DFT results

When TiNb2Ru3 (P4/mmm) is calculated with LDA (remark: doubtful: it includes the strain energy of another functional's geometry), the formation energy per atom is -0.34 eV per atom.
When Ca2CdSe2Te4Zn3 (#5) is calculated with PBEsol, the formation energy per atom is -0.77 eV per atom.
When strontium hafnium oxide (#148) is calculated with LDA, the formation energy per atom is -3.73 eV per atom. Experiment gives SrHfO3 (Pnma) a formation enthalpy of -426.26 kcal/mol, or -3.6969 eV/atom (298 K).
When Pb3SO4I2 (Amm2) is calculated with HSE06, the formation energy per atom is -0.86 eV per atom.